First-principles data

Formula; Space group; System; Method; Remark; Surface energy per unit area [J m⁻²]
SiTe2; I-42d; (101) surface plane; r²SCAN+rVV10; may be polar; 0.62
Cd4O14SbTa3; R-3m; (10-14) surface plane; r2SCAN; -; 1.51
C2N6Ru; Fmm2; (100) surface plane; r2SCAN; -; 0.02
RaPb2TeSe2; Cmcm; (010) surface; r²SCAN+rVV10; -; 0.17